{"compound": "HfNbInC(112̄0) slab", "space_group": "P3̄m1", "system": "8.1 Å film", "method": "SevenNet-0 (machine-learned potential)", "surface energy [J/m2]": 1.8}
{"compound": "MoNi₂Si₃(112̄0) slab", "space_group": "R3m", "system": "5.6 Å film", "method": "HSE06 hybrid DFT", "calculated band gap [eV]": 0.0}
{"compound": "Nb₂TiVO₈", "space_group": "Cmmm", "method": "GGA-PBEsol", "lowest optical phonon at the zone centre (negative if imaginary) [cm⁻¹]": 108.4}
{"compound": "Hf₂TiN₂", "space_group": "C2/m", "method": "DFT-LDA", "density of states within about 0.4 eV of the Fermi level [states/eV per atom]": 0.447}